Cd2TiSnO6 in R3 (+0.8% biaxial strain in the (0001) plane) was studied in GGA-PBEsol, where its energy relative to the unstrained cell equals 1.066 meV/atom and its mean in-plane stress, positive in tension equals 2.368 GPa.
Within r²SCAN, HfZr3O8 in Amm2 (+1.5% biaxial strain in the (001) plane) (remark: doubtful: it includes the strain energy of another functional's geometry) is found to have an energy relative to the unstrained cell of 16.77 meV/atom.
Within GFN1-xTB (tight binding), Sn3Ge4C in #156 ((10-10)-plane biaxial strain: -0.75%) (remark: doubtful: the cells may differ in a second way, such as a distortion that only some of them made, so their differences needn't come from the stated change) is found to have an energy relative to the unstrained cell of -0.967 meV/atom and a mean in-plane stress, positive in tension of -1.084 GPa.
Within GGA-PBE, 3C-SiC in #216 (+2% (001) biaxial strain, out-of-plane dimension fixed) is found to have an energy relative to the unstrained cell of 12.90 meV/atom and a mean in-plane stress, positive in tension of 9.502 GPa.
Within MACE-MPA-0 (machine-learned potential), NbRuCuAl in #47 ((001)-plane biaxial strain: +1.6%) (remark: doubtful: it relaxed to a cell whose proportions differ from the given one's by over 8%) is found to have an energy relative to the unstrained cell of 8.805 meV/atom and a mean in-plane stress, positive in tension of 5.759 GPa.
Within GGA-PBE, Heusler TiFe2Sn ([001], [110] shear strain component = +2.25%) is found to have an energy relative to the unstrained cell of 2.326 meV/atom and a shear stress of 2.430 GPa.
ordered AlAs0.75Sb0.25 in #160 ((0001)-plane biaxial strain: +2%) was studied in GFN1-xTB (tight binding), where its energy relative to the unstrained cell equals 6.525 meV/atom and its mean in-plane stress, positive in tension equals 2.241 GPa.
Within PET-MAD-S 1.6 (machine-learned potential), wurtzite MgTe ((11-20)-plane biaxial strain: +0.8%) is found to have an energy relative to the unstrained cell of 0.798 meV/atom and a mean in-plane stress, positive in tension of 0.452 GPa.